When Zr3NbCu2 (P4/mmm) is calculated with GGA-PBEsol, the energy of formation is 0.0 eV per atom. We ran GGA-PBEsol on tetragonal HgMg2Se4Zn (I-4, no. 82) and found that its energy of formation is -0.8 eV per atom. When a (10-10)-oriented hexagonal Al3Ir2NiY3 surface (P-62m, no. 189) (film thickness 6.0 Å) is calculated with MACE-MPA-0 (machine-learned potential), the surface energy is 1.4 J/m². We ran optB88-vdW on AgCu3Al6 (P3m1) and found that its density of states within about 0.4 eV of the Fermi level is 0.289 states/eV per atom. When the (11-20) surface of CoPt3 (R-3m) (6.8 Å film) is calculated with HSE12s (remark: doubtful: it includes the strain energy of another functional's geometry), the surface energy is 2.1 J/m². We ran HSEsol on a carbon substitutional on oxygen in monoclinic O2Sc5 (C2/c, no. 15) (C doping level: 12.5%) and found that its density of states within about 0.4 eV of the Fermi level is 0.682 states/eV per atom. When the neutral rhodium vacancy in tetragonal Ga5RhSc (P4/mmm, no. 123) (28-atom supercell) is calculated with r²SCAN, the density of states within about 0.4 eV of the Fermi level is 0.322 states/eV per atom. When a neutral palladium antisite on the tin site in tetragonal Pd5SnY (P4/mmm, no. 123) (28-atom supercell) is calculated with mBEEF, the density of states within about 0.4 eV of the Fermi level is 0.468 states/eV per atom. We ran GGA-PBEsol on a (010)-oriented orthorhombic Ag3BrI2 surface (Imm2, no. 44) (film thickness 13.5 Å) and found that its ionization potential is 5.8 eV. When trigonal In15NiSe16 (P3m1, no. 156) is calculated with PBEsol+DMFT, the largest lasting moment of a d shell in the paramagnet is 0.721 μB and the largest instantaneous moment of a d shell is 1.057 μB. We ran r²SCAN on a (001)-oriented tetragonal Mo2O6W surface (P4_2/mnm, no. 136) (film thickness 16.2 Å) and found that its mean distance to the nearest neighbour is 1.955 Å, its distance between the film's outermost nuclei is 14.86 Å and its shortest distance between two atoms is 1.909 Å. When rhombohedral GaNTi2 (R3m, no. 160) is calculated with PET-OMat-S (machine-learned potential), the lowest optical phonon at the zone centre (negative if imaginary) is 114.0 cm⁻¹. When a scandium substitutional on chromium in hexagonal CrSi2 (1 out of 9) is calculated with r²SCAN, the lattice constant a is 4.452 Å, the lattice constant c is 6.325 Å, the mean distance from the doped site to its 10 nearest neighbours is 2.589 Å and the change in volume per atom is 4.101 %. We ran rMS-RPBEl on tetragonal CdPt5Si (P4/mmm, no. 123) and found that its density of states within about 0.4 eV of the Fermi level is 0.638 states/eV per atom. When the neutral nitrogen vacancy (site 2 of 4) in monoclinic InN8Sc3Y4 (P2/m, no. 10) (32-atom supercell, referenced to the pure elements) is calculated with GGA-PBEsol, the defect formation energy is 3.6 eV. We ran DFT-LDA on the (001) surface of AuSnSb (P213) (13.3 Å film) (remark: doubtful: it includes the strain energy of another functional's geometry) and found that its surface energy is 0.5 J/m². We ran r²SCAN on CsRbTc2F12 (R-3m) and found that its reflectance at 589 nm is 7.180 %, its refractive index at 589 nm is 1.732, its extinction coefficient at 589 nm is 0.000, its refractive index at 193 nm is 1.387 and its extinction coefficient at 193 nm is 0.013. When GaB7In4P8As4 (Fmm2) is calculated with PET-OMat-S (machine-learned potential), the energy of formation is 0.0 eV per atom. We ran r2SCAN+D3(BJ) on V4CuAgGa2 (Pm) and found that its calculated band gap is 0.0 eV. When a (11-20)-oriented rhombohedral BrCsO3 surface (R3m, no. 160) (film thickness 16.1 Å) is calculated with HSE, the calculated band gap is 6.0 eV. When a (001)-oriented tetragonal Al8Ti surface (I4/mmm, no. 139) (film thickness 5.8 Å) is calculated with r²SCAN, the work function is 4.3 eV. We ran r²SCAN on a (110)-oriented tetragonal GaLiO2 surface (I-42d, no. 122) (film thickness 7.9 Å) and found that its surface energy is 1.4 J/m². We ran r²SCAN on a (110)-oriented tetragonal Nb5Ta2 surface (I4/mmm, no. 139) (film thickness 6.9 Å) and found that its mean distance to the nearest neighbour is 2.793 Å, its distance between the film's outermost nuclei is 4.618 Å and its shortest distance between two atoms is 2.769 Å. When Nb2Ir6AlSi3 (I4mm) is calculated with MACE-MPA-0 (machine-learned potential), the volume is 14 Å³ per atom.